Simulation summary

compound	space group	case	theory	band gap by G0W0 from r2SCAN+U with spin-orbit coupling [eV]	splitting of the conduction edge between the spins by G0W0 from r2SCAN+U with spin-orbit coupling [eV]	margin from the conduction edge up to the lowest empty d level by G0W0 from r2SCAN+U with spin-orbit coupling [eV]
murdochite-type Ni6MnO8	Fm-3m	start: r²SCAN+U	spin-polarised G0W0@r2SCAN+U (with PBEsol+U's spin-orbit coupling added)	3.43	0.63	0.00